## bare β-Ga2O3(010), surface Ga atom (bonded to 3 O, and to O of the adsorbate; 0.1 Å below the adsorbate-free surface's top heavy atom) beside the adsorbed product of the step H2O → OH* + H* (H2O dissociates at a bond to H), coverage 0.73 per nm²
PBEsol ΔSCF on r2SCAN+rVV10 geometries results
remark: its lab check passed, but had no case like this; the surface is metastable, as it has a lower form; its calibration, in a metal, may not carry over; the product may have lower forms
binding energy Eb of the gallium 2p3/2 level with respect to the vacuum level of the surface without adsorbates (calibrated to one measured line): 1123.66 eV